First-principles data

Zn adatom on single-layer 1T-SnS$_2$ by r2SCAN+rVV10 (remark: this method missed its lab check on barriers; may depend on the cell and k-mesh) => minimum activation energy for surface diffusion by hopping 1.060 eV
one Ta adatom on strained Ti(0001) (ε$_{xx}$ = ε$_{yy}$ = +3%) by DFT (PBEsol) (remark: not checked against measurements; functionals disagree on its spin) => minimum activation energy for surface diffusion by hopping 0.083 eV, energy barrier for the exchange mechanism with a surface atom 0.310 eV
single Ge adatom on clean α-Al$_2$O$_3$(0001) by r2SCAN+rVV10 (remark: this method missed its lab check on barriers) => minimum activation energy for surface diffusion by hopping 0.423 eV
Ge monomer on W(110) by DFT (PBEsol) (remark: the same calculation in r2SCAN+rVV10 missed its lab check on barriers) => minimum activation energy for surface diffusion by hopping 0.659 eV
individual Ru adatom on Ir(111) in the presence of 0.25 ML of coadsorbed O by r2SCAN+rVV10 (remark: not checked against measurements; the search for paths was incomplete; a lower site may have been missed; the adatom is metastable, as it's lower once it enters or rearranges the surface; it may sink or react before it hops; the added element's arrangement is assumed) => minimum activation energy for surface diffusion by hopping 1.055 eV
a single Pb adatom on TiN(111), with a full layer of O in the places of the next N by r2SCAN+rVV10 (remark: this method missed its lab check on barriers; an idealized termination) => minimum activation energy for surface diffusion by hopping 0.286 eV
one Mn adatom on strained Pt(111) (ε$_{xx}$ = ε$_{yy}$ = +1.5%) by RPBE (remark: not checked against measurements) => minimum activation energy for surface diffusion by hopping 0.137 eV
a single Co adatom on one layer of pseudomorphic Cu on Rh(111) by DFT (PBEsol) (remark: not checked against measurements; the added element's arrangement is assumed) => minimum activation energy for surface diffusion by hopping 0.077 eV, energy barrier for the exchange mechanism with a surface atom 0.195 eV
single W adatom on the Cu(100) surface alloy with 25 at.% Zn in the outermost layer by r2SCAN+rVV10 (remark: not checked against measurements; the adatom is metastable, as it's lower once it enters or rearranges the surface; functionals disagree on its spin; the added element's arrangement is assumed) => minimum activation energy for surface diffusion by hopping 0.741 eV, energy barrier for the exchange mechanism with a surface atom 0.545 eV